Simulation summary

Q: What does PBEsol+DMFT give for vanadium substituting for chromium in Cr2Rh (Fd-3m) (site fraction 1/16)?
A: The largest lasting magnetic moment of any d shell in the paramagnetic regime is 0.197 μB and the instantaneous d-shell moment (maximum over sites) is 1.935 μB.

Q: What does PBEsol+DMFT give for Cs2InCrI5Cl (I4mm) (remark: not the ground state)?
A: The largest lasting magnetic moment of any d shell in the paramagnetic regime is 3.494 μB and the instantaneous d-shell moment (maximum over sites) is 3.664 μB.